## B7NP6 (I-4m2)
DFT (LDA) results
calculated smallest direct gap: 0.569 eV